Simulation summary

formula & case & theory & cell parameter a [angstrom] & b-axis lattice constant [angstrom] & mean nearest-neighbour distance [angstrom] & geometric thickness (center to center of the outermost atoms) [angstrom] \\
\hline
AlBN2 & (11-20) film, about 9 Å thick ({110} on the underlying cubic axes) & DFT-PBE & 4.964 & 4.972 & 1.598 & 7.473 \\